Calculated properties

Calculations on Ag₂HgSnSeS₃ in Cm with DFT-HSE06 yield a volume of 25.7 A^3/atom.

With DFT-r2SCAN, we obtain for Mg₇Tl₅ in Cmmm a bulk modulus K of 40 GPa.

Calculations on Ba₇La₁₆Cu₄Pt₄VO₄₀ in P1 with DFT-HSE06 (remark: the magnetic order is undecided) yield a magnetization M of 0.01 Bohr magnetons per atom.

Calculations on PbCd3Zn8Te12 in P1 with HSEsol yield a theoretical band gap with SOC of 1.23 eV, a D_calc of 5.87 g cm⁻³ and an energy relative to competing phases of 48 meV per atom.

Calculations on Ba₂(CN₂)I₂(001) in C2/m with DFT-r2SCAN yield an ionization potential of 6.28 eV.

Calculations on Nb₃Al₂(110) in P4/mbm with DFT-r2SCAN yield a WF of 3.61 eV.

Calculations on a silicon dopant on an arsenic site in Sm₂As₄O₉ in P-1 with the study of a defect in HSE06 (with r²SCAN's lattice and size correction) (remark: 4f levels left out) yield a donor ionisation energy E_C − E_D calculated with HSE06 of 1.23 eV, a HSE06 defect acceptor level above the VBM of 3.26 eV and a HSE06 depth of the defect's deepest level from the nearer band edge of 1.23 eV.

With r²SCAN+rVV10, we obtain for CdAl₄Sb₄S in I-4 a volume of 27.8 A^3/atom.

With r²SCAN+rVV10, we obtain for AgSbSe₃ in C2/m a formation energy of -0.13 eV/atom.

Calculations on ScZr3N4 in Pm-3m with DFT-r2SCAN yield a γ (most stable face and termination, N-rich limit) of 1.45 J/m^2 and an electron work function for the energetically most favorable surface orientation and termination in the nitrogen-rich limit of 2.23 eV.

Calculations on the (10-12) surface of Pt2Te in P63/mmc with DFT-r2SCAN yield an E_surf of 0.64 J/m^2.

With DFT-r2SCAN, we obtain for Sc₅Ni₄Si₆(011) in Immm a molecular CH₄ adsorption energy (DFT, r2SCAN) of -0.20 eV.

With DFT-r2SCAN, we obtain for LaZrSb in P4/nmm a formation energy of -0.97 eV/atom.

With the study of a defect (r²SCAN, against HSE06's band edges), we obtain for interstitial Mn in Sr2GeO4 in Pna21 a defect formation energy at mid-gap under the most favorable growth conditions of 1.52 eV and a ΔE_f of the interstitial (E_F at mid-gap, μ of the pure element) of 1.02 eV.

Calculations on Ca₂CuGe in P2₁/m with DFT-r2SCAN yield an average vacancy-set energy of 1.10 eV.

Calculations on NaPO₂NH in R-3 (face: (0 0 1)) with r²SCAN, with faces that a learned potential relaxed and DFT didn't yield a formation energy of a 5 nm nanoparticle from MLIP-relaxed slabs (no DFT relaxation) of -1.593 eV/atom.